Calculated properties

Q: What does r²SCAN+rVV10 give for the reaction SiH2Cl2(g) → SiHCl2* + H* (dissociative adsorption) at neighbouring atoms of two dimers in one row (bare Si and bare Si) on otherwise H-covered Si(001)-2×1 (2.36 nm² cell) (remark: not checked against measurements)?
A: The adsorption energy before reaction, E(adsorbed) − E(separated) is -0.38 eV and the reaction energy relative to the separated reactants is -2.59 eV.